{"formula": "GaN", "case": "Pt_Ga center, in its lowest form at each charge", "xc": "hybrid DFT (HSE06)", "remark": "not checked against measurements", "change in defect formation energy at -1.5% volumetric strain under hydrostatic deformation, charge state 0 [meV]": 113, "change in defect formation energy at +1.5% volumetric strain under hydrostatic deformation, charge state 0 [meV]": -109, "E_form(ε_biax = -2%) − E_form(ε_biax = 0), (001) plane, q = 0 [meV]": 192, "E_form(ε_biax = +2%) − E_form(ε_biax = 0), (001) plane, q = 0 [meV]": -204, "formation energy at -1% strain under [100] uniaxial stress relative to the unstrained crystal, charge state 0, energetically most favourable orientation [meV]": 33, "formation energy at +1% strain under [100] uniaxial stress relative to the unstrained crystal, charge state 0, energetically most favourable orientation [meV]": -36}
{"formula": "a-InGaZnO4", "case": "In atom (bonded to 6 O; 2.79 Å from the defect) at interstitial H (charge -1; as a hydroxyl; nearest metals Ga at 2.5 Å, Ga at 2.7 Å, In at 2.8 Å, Ga at 3.2 Å and Zn at 3.2 Å)", "xc": "LAK on r2SCAN geometries", "remark": "such values missed their lab check, which had only other elements; a learned potential made the glass; it may ionize in a larger cell; metals trap two of the electrons, and in HSE06 such forms are almost never as stable as charge +1; includes a lasting rearrangement of the glass", "nuclear quadrupole interaction constant C_Q(¹¹⁵In) [MHz]": -187}
{"formula": "the reaction SiH4* → SiH3* + H* on Ni/Si-terminated NiSi(111) precovered with 1.9 acac per nm²", "case": "1.54 nm² cell, acac: acetylacetonate", "xc": "harmonic transition-state theory on RPBE//rev-vdW-DF2", "remark": "the reactant is unbound in this method, so this means little", "decadic logarithm of the forward rate coefficient in s⁻¹ at 200 °C": 8.1, "decadic logarithm of the forward rate coefficient in s⁻¹ at 300 °C": 8.6, "decadic logarithm of the forward rate coefficient in s⁻¹ at 400 °C": 9.0}
{"formula": "Nb7P4", "sg": "C2/m", "xc": "rev-vdW-DF2", "remark": "not checked against measurements", "ΔHf(298 K) from Nb(s) and P(s, black), harmonic approximation [eV per atom]": -0.897}
{"formula": "gas-phase reaction SiCl3CH2CHCH2 → SiCl3CHCHCH2 + H", "xc": "a collision-limit estimate on ωB97M-V//PBE0-D3(BJ) with Lindemann falloff", "remark": "not checked against measurements", "upper bound on the rate constant as log10(k/s⁻¹), 300 °C, 100 Pa N2": -16.0}
{"formula": "monoclinic HfO2", "sg": "P21/c", "case": "Pd on Hf's site, net spin 0 μB at charge 0 and 1 μB at charge -1", "xc": "DFT (r2SCAN)", "remark": "such energies were too low in their lab check", "vertical PL energy, conduction band electron captured by the defect at q = 0 [eV]": 1.70, "vertical defect-to-conduction-band transition energy, initial charge -1 [eV]": 3.82}
{"formula": "one Y atom on suspended single-layer 1H-MoS2 containing one Mo vacancy", "case": "at the transition state for passing through", "xc": "r2SCAN+rVV10", "out-of-plane distance from the center plane of the sheet [Å]": 2.24, "Bader charge of Y [e]": 1.93, "Y magnetic moment (Hirshfeld) [μB]": 0.05, "total spin moment M_tot [μB]": 3, "nearest-neighbour Y–S distance [Å]": 2.46, "sheet deformation energy [eV]": 1.36}
{"formula": "Si substituting for Co at the coincidence interface of B20 CoSi(001) with bcc Ta(110)", "case": "most stable site, one antisite atom per 1.15 nm², matched at 6:15 surface cells, rotated by 1°, Ta strained by 2.7% and -3.2%", "xc": "DFT (r2SCAN)", "remark": "an idealized interface, with no sites tried inside the Ta; the host has moments that may be an artifact; the interface was relaxed in a higher electronic state", "shortest Si-Co interatomic distance around the antisite [Å]": 2.27, "distance from the Si antisite atom to the nearest other Si atom [Å]": 2.38, "shortest Si-Ta interatomic distance around the antisite [Å]": 2.51, "Bader charge on the Si antisite atom [e]": -0.13, "Voronoi atomic volume of the antisite Si atom [Å3]": 13.0}
{"formula": "hydroxylated m-ZrO2(-111), bridging OH coverage 4.5 nm⁻²", "case": "reaction HfCpCl3 → Hf(C5H5)Cl2* + Cl* (HfCpCl3 = trichloro(cyclopentadienyl)hafnium), 1.33 nm² cell", "xc": "HSE06-D3(BJ)//r2SCAN+rVV10", "remark": "not checked against measurements", "ΔEr for forming the adsorbed products from the non-interacting reactants [eV]": -3.55}
{"formula": "aqueous cleavage of the Si-O bond of Si(CH=CH2)(OH)2-OSiH3 (a cluster model of a low-k film or a silane's monolayer) by H3PO4", "case": "3 further explicit waters, etchant at 1 mol/L, associative path", "xc": "ωB97M-V/SMD//B3LYP-D4", "remark": "this method missed its lab check", "G(reactant complex) − G(separated reactants) at 25 °C [kJ mol⁻¹]": 21.4, "relative Gibbs energy of TS1 (Si-O formation, 25 °C, separated reactants taken as zero) [kJ mol⁻¹]": 58.3, "G(first intermediate, adduct) − G(separated reactants) at 25 °C [kJ mol⁻¹]": 54.3, "ΔG of TS2 vs. separated reactants (H transfer, 25 °C) [kJ mol⁻¹]": 85.0, "Gibbs free energy of the second intermediate (adduct) relative to the separated reactants at 25 °C [kJ mol⁻¹]": 66.9, "relative Gibbs energy of the post-reaction complex (25 °C, separated reactants as zero) [kJ mol⁻¹]": 22.8}
{"formula": "the reaction CH3CHC(C)O* + O* → CH2CHC(C)O* + OH* on Ru(10-15)", "xc": "harmonic transition-state theory on RPBE//rev-vdW-DF2", "log10(kf/s⁻¹) at 200 °C, per site at unit coverages": -6.7, "log10(kf/s⁻¹) at 300 °C, per site at unit coverages": -3.3, "log10(kf/s⁻¹) at 400 °C, per site at unit coverages": -1.0, "log10 of the backward rate constant in site⁻¹ s⁻¹ at 300 °C and unit coverages": -1.2}
{"formula": "a Ga dangling bond (backed by three N) near the interface of Al2O3 on Al0.25Ga0.75N(0001)", "case": "0.9 Å into the Al0.25Ga0.75N from interface 1, the Ga face, (0001), of Al0.25Ga0.75N against Al2O3, total charge 0, reaction: Ga• + HF → Ga-F + H", "xc": "RPBE", "remark": "one path at one site in one model; the released atom ends up bonded, not free; not checked against measurements", "transition-state energy relative to the isolated neutral dangling bond and gas-phase HF [eV]": 1.76, "energy change from the isolated neutral dangling bond and gaseous HF to the final state [eV]": 1.36, "energy of the separated products relative to the separated reactants [eV]": 1.01}